According to DFT-PBEsol, CaScGeH (space group P-6m2) has a density of states within about 0.2 eV of the Fermi level of 0.129 states/eV per atom, a shear modulus (Hill average) of 26.48 GPa, a Young's modulus (Hill average) of 69.04 GPa, a Poisson's ratio (Hill average) of 0.304, a longitudinal speed of sound in a polycrystal of 5.176 km/s and a transverse speed of sound in a polycrystal of 2.748 km/s.
According to DFT-PBE, cubic Rb4BrF3 (space group No. 221) has a shear modulus (Hill average) of 9.81 GPa, a Young's modulus (Hill average) of 24.90 GPa, a Poisson's ratio (Hill average) of 0.269, a longitudinal speed of sound in a polycrystal of 3.079 km/s, a transverse speed of sound in a polycrystal of 1.731 km/s and an elastic Debye temperature of 183.9 K.
According to DFT-PBE, tetragonal ZrNbCN (space group No. 109) has an energy of formation of -1.22 eV per atom.
At the DFT-PBEsol level, zinc-blende AlP shows a Poisson's ratio (Hill average) of 0.276, a longitudinal speed of sound in a polycrystal of 7.930 km/s, a transverse speed of sound in a polycrystal of 4.410 km/s and an elastic Debye temperature of 534.5 K. In experiments on it, the Debye temperature is 687 K (300 K).
According to MACE-MPA-0 (machine-learned potential), orthorhombic Ta2CSi (space group No. 25) has a shear modulus (Hill average) of 51.96 GPa, a Young's modulus (Hill average) of 142.5 GPa, a Poisson's ratio (Hill average) of 0.371, a longitudinal speed of sound in a polycrystal of 4.692 km/s, a transverse speed of sound in a polycrystal of 2.124 km/s and an elastic Debye temperature of 292.5 K.
At the DFT-PBE level, tetragonal LiCa (space group No. 123) shows a density of states within about 0.4 eV of the Fermi level of 0.932 states/eV per atom.
According to DFT-r2SCAN, cubic CoAuAl2 (space group No. 225) has an energy of formation of -0.26 eV per atom.
At the PBEsol0 level, zinc-blende GaP shows a calculated smallest direct gap of 3.483 eV. Measurements on it find a smallest direct gap of 2.88 eV (0 K, optical absorption).